First-principles data

Crystal	System	Theory	Remark	Zr 3d5/2 binding energy (referenced to the vacuum level of the adsorbate-free surface, calibrated to one measured line) [eV]
hydroxylated m-ZrO2(-111) at a bridging OH coverage of 4.5 nm⁻²	surface Zr atom (bonded to 6 O, and to S of the adsorbate; 1.3 Å below the adsorbate-free surface's top heavy atom) beside intact adsorbed BuSH, adsorption density 0.75 nm⁻²	PBEsol ΔSCF on r2SCAN+rVV10 geometries	its lab check passed, but had no case like this; its calibration, in a metal, may not carry over; at best metastable, as a reacted form is lower; a bond of the surface opens; less sure for a transition metal in a compound	185.91